At the r2SCAN-L level, In7GaP2As6 (Pmm2) shows a calculated smallest direct gap of 0.166 eV.
In the lab, unstrained InGaZnO4 (R-3m) shows a band gap of 3.5 eV (single crystal). At the mBJ level, InGaZnO4 (R3m, No. 160) (biaxially strained by +0.5% in the (10-10) plane) shows a calculated smallest direct gap of 2.901 eV.
When unstrained Cu2O (cuprite, Pn-3m) is measured, the band gap is 2.0 eV. According to mBEEF, Cu2O (Imma, No. 74) (biaxially strained by +1% in the (010) plane) has a calculated smallest direct gap of 0.403 eV.
According to HSE12, K2HgGeSe4 (I-42m, No. 121) has a calculated smallest direct gap of 2.937 eV.
At the rVV10 level, C8H6Te2 (P21/c, No. 14) shows a calculated smallest direct gap of 1.752 eV.
According to DFT-HSE06, HfSi6CGe6 (Cm, No. 8) (remark: doubtful) has a calculated smallest direct gap of 0.400 eV.
According to DFT-HSE06, Ga2F3 (C2/m, No. 12) (at 8 GPa) has a calculated smallest direct gap of 3.600 eV.
Experiment gives unstrained FeSi2 (beta, Cmce) a smallest direct gap of 0.85 eV (optical). According to TASK, orthorhombic FeSi2 (biaxially strained by -1.5% in the (100) plane) has a calculated smallest direct gap of 1.121 eV.
According to DD-RSH-CAM, HgInTeI (P3m1) (-1.6% biaxial strain in the (0001) plane) has a calculated smallest direct gap of 2.029 eV.
According to DFT (LDA), KH2PO3S (Cm) (+3% biaxial strain in the (001) plane) has a calculated smallest direct gap of 4.296 eV.
At the PBE0-1/3 level, Al8AsP3Sb4 (C2, No. 5) shows a calculated smallest direct gap of 2.902 eV.
At the DFT-r2SCAN level, KPF6 (R-3, No. 148) shows a calculated smallest direct gap of 8.596 eV.
At the r2SCAN+D3(BJ) level, C6H12N2S4 (P-1) (at 1 GPa) shows a calculated smallest direct gap of 0.660 eV.
At the DFT (LDA) level, Li9NS3 (Pm-3m, No. 221) shows a calculated smallest direct gap of 2.365 eV.
When Al2SiO5 (P-1) is measured, the band gap is 9.4 eV (kyanite, 300 K, normal-incidence specular reflectance). At the HSEsol level, kyanite (Al2SiO5) shows a calculated smallest direct gap of 7.726 eV.
At the DFT (LDA) level, Be2CuAlTe4 (I-42m, No. 121) shows a calculated smallest direct gap of 1.559 eV.